Simulation summary

When TiMoAl [P63/mmc] is calculated with SCAN+rVV10, the calculated band gap is 0.00 eV.
We ran BEEF-vdW on CdI2-type SiS2 [P-3m1] (+3% biaxial strain in the (0001) plane) and found that its calculated smallest direct gap is 2.026 eV.
When BaMg2Zn2 [I4/mmm] is calculated with r2SCAN, the volume is 26.1 Å³ per atom.
We ran PBEsol on Ca2SiTe4 [I-42m] and found that its mean electronic relative permittivity is 5.662 and its long-wavelength refractive index (mean over directions) is 2.379.
When NaLiSn2Br6 [R3] is calculated with LDA (remark: doubtful: it includes the strain energy of another functional's geometry), the formation energy is -1.30 eV per atom.
When Rb2SnCl4Br2 [I4/mmm] is calculated with AM05, the mean electron effective mass is 0.46 electron masses.
When InAl2AsBi2 [P3m1] is calculated with HSE06, the calculated band gap is 0.00 eV.
When LuCuSn [P6_3mc] is calculated with HSE06 (remark: without LO-TO splitting), the highest zone-center phonon frequency is 185 cm⁻¹.
When Lu2Ni2Al [Immm] is calculated with SevenNet-l3i5 (machine-learned potential), the formation energy is -0.62 eV per atom.
We ran r2SCAN on Mo2Ru2CoIrSi6 [Fmm2] and found that its volume is 15.1 Å³ per atom.
When zinc-blende BeSe (+1.6% biaxial strain in the (110) plane, other dimensions held) is calculated with HSE06, the calculated smallest direct gap is 5.041 eV. Experimentally, unstrained BeSe (zincblende, F-43m) has a smallest direct gap of 5.5 eV (direct gap at zone centre).
When Cs2CdMgI2Br4 [I4/mmm] is calculated with r2SCAN, the calculated smallest direct gap is 1.747 eV.